| crystal | space group | case | method | remark | result |
|---|---|---|---|---|---|
| magnesium monoxide | - | B_Mg–V_O center, charge +2, Cs symmetry, local vibrational mode: the 2nd highest of 4 | HSE06 at r2SCAN's lattice | its lab check passed, but had no case like this | harmonic wavenumber 1172 cm-1 |
| hydroxylated α-cristobalite SiO2(101) (single silanols, 4.9 OH/nm²) | - | band of the Si-O stretch of OH bonded to Si (3 modes per cell) at the reacting site after the step O-HfCl3* + N2H4 → O-HfCl2(NHNH2)* + HCl (earlier: HfCl4 binds at O-H and loses Cl as HCl), simulation cell of 1.6 nm² | DFT (PBEsol) | such values missed their lab check in r2SCAN+rVV10; another conformer than in r2SCAN+rVV10; the product may have lower forms | harmonic wavenumber (intensity-weighted mean) 949 cm-1 |
| wurtzite GaN | P63mc | interstitial O, charge -2, C3v symmetry, local vibrational mode: the 3rd highest of 3 found about its light atoms, degenerate, in a phonon gap | HSE06 at r2SCAN's lattice | its lab check passed, but had no case like this | harmonic wavenumber 419 cm-1 |
| bare aluminum (111) substrate | - | band of the umbrella of CH3 bonded to N (mixed with the antisymmetric deformation of CH3 bonded to N; 9 modes per cell) at the reacting site after the step Hf(NMe2)4 → Hf(NMe2)3* + NMe2*, simulation cell of 1.1 nm² | r2SCAN+rVV10 | such values missed their lab check in r2SCAN+rVV10; the product may have lower forms | harmonic wavenumber (intensity-weighted mean) 1435 cm-1; harmonic wavenumber with D in place of H 1072 cm-1 |
| α-quartz germanium(IV) oxide | P3121 | V_Ge–H_i center, charge -1, C1 symmetry, local vibrational mode: the highest of 5, mainly a stretch of O-H | HSE06 at r2SCAN's lattice | rough, as the stretch pulls hard on its neighbours | harmonic wavenumber (72-site cell, one k-point) 2743 cm-1 |
| α-Al2O3 | R-3c | C on Al's site next to Cl on O's site, charge 0, C1 symmetry, local vibrational mode: the 2nd highest of 2, an asymmetric O-C-O stretch | DFT (r2SCAN) | its lab check passed, but had no case like this | harmonic wavenumber 964 cm-1; harmonic wavenumber (¹³C in place of ¹²C at the defect's C) 944 cm-1; harmonic wavenumber (¹⁸O in place of ¹⁶O at an O 1.41 Å from the defect's C) 954 cm-1 |
| cubic zinc monosulfide | - | Cl_S–H_i center, charge 0, C2v symmetry, local vibrational mode: the 2nd highest of 4, a bend or wag of H across its bonds to Zn and Zn | DFT (r2SCAN) | - | harmonic wavenumber 882 cm-1; harmonic wavenumber (64-site cell, one k-point) 880 cm-1; harmonic wavenumber (D in place of the defect's H) 634 cm-1; harmonic wavenumber (³⁷Cl in place of ³⁵Cl at the defect's Cl) 881 cm-1 |
| hydroxylated monoclinic HfO2(001), with 7.6 bridging OH per nm² | - | band of the O-H stretch of OH bonded to two Hf (2 modes per cell) at the reacting site after the step O-H* + O-HfCl3* → (O)2HfCl2* + HCl (earlier: HfCl4 binds at O-H and loses Cl as HCl; one surface proton had also moved), 1.1 nm² cell | DFT (PBEsol) | such values missed their lab check in r2SCAN+rVV10; the product may have lower forms | harmonic wavenumber (intensity-weighted mean) 3713 cm-1 |
| (0001) surface of β-Si3N4 bearing 6.0 NH2 and 6.0 NH per square nanometer | - | band of the N-H stretch of weakly hydrogen-bonded NH bonded to two Si (3 modes per cell) at the reacting site before the step N-H* + HfBr4 → N-HfBr3* + HBr, simulation cell of 1.5 nm² | DFT (PBEsol) | such values missed their lab check in r2SCAN+rVV10 | harmonic wavenumber (intensity-weighted mean) 3161 cm-1 |
| Ge(100)-p(2×2) (clean, buckled dimers) | - | band of the umbrella of CH3 bonded to N (mixed with the antisymmetric deformation of CH3 bonded to N; 8 modes per cell) at the reacting site after the step Hf(NMe2)4 → Hf(NMe2)3* + NMe2*, simulation cell of 1.3 nm² | rev-vdW-DF2 | the product may have lower forms | harmonic wavenumber (intensity-weighted mean) 1380 cm-1 |
| gallium monoarsenide | - | C_As–Ga_As center, charge -1, Cs symmetry, local vibrational mode: the 3rd highest of 3 | DFT (r2SCAN) | the structure may be metastable in r2SCAN; a nearby empty level may soften the modes too much; may depend on the cell's size and k-points | harmonic wavenumber 557 cm-1; harmonic wavenumber (¹³C in place of ¹²C at the defect's C) 537 cm-1 |
| amorphous InGaZnO4 with a surface OH density of 6.9 nm⁻² | - | loss peak (mostly the umbrella of CH3 bonded to Al) in the infrared difference spectrum (after less before, reacting groups only, field normal to the surface, 20 cm-1 line width) of the step O-H* + O-AlMe2* → (O)2AlMe* + CH4 (earlier: AlMe3 monomer binds at O-H and loses Me as CH4), simulation cell of 1.2 nm² | r2SCAN+rVV10 | such values missed their lab check in r2SCAN+rVV10; one small patch, and a learned potential made the glass; noisy force constants; the product may have lower forms | harmonic wavenumber 1201 cm-1 |